Simulation summary

Within r²SCAN, an O atom (bonded to 1 Ga and 2 Zn; 2.66 Å from the defect) at an O vacancy holding two H (charge 0; as two H on metals; the missing O was bonded to 1 In and 3 Zn; nearest metals Zn at 1.9 Å, In at 2.0 Å, Zn at 2.1 Å, Zn at 2.9 Å and Zn at 3.1 Å) in a-InGaZnO4 (low density, 4.75 g/cc) (remark: such values missed their lab check; a learned potential made the glass) is found to have a ¹⁷O quadrupole coupling constant (C_Q) of 5.18 MHz and an asymmetry parameter η of the electric field gradient tensor of 0.36.